Computed values

TaWMoS6, 2D slab by PBEsol -> work function 5.77 eV
Bi2Sb2SeTe5, germanium at the antimony position in a sheet, substituted fraction x = 1/4 by LDA -> work function 5.37 eV
rhombohedral RuNi in No. 166, (11-20) surface, 9.1 Å thin film by PBEsol -> work function 4.62 eV
trigonal Nb2WCN2 in No. 156, (11-20) surface, 5.9 Å thin film by r2SCAN -> work function 4.26 eV
monoclinic CoCu3 in No. 15, (0 0 1) surface, 3.5 Å thin film by PBEsol -> work function 4.84 eV
monoclinic Co2GeSi in No. 4, (0 0 1) surface, 9.0 Å thin film by LDA -> work function 4.83 eV
L10 NiFe in P4/mmm, (110) surface, 14.0 Å film by PBEsol -> work function 4.73 eV
monoclinic TiSn2Se6 in No. 12, 2D slab, 2L by PBE+D3(BJ) -> work function 5.65 eV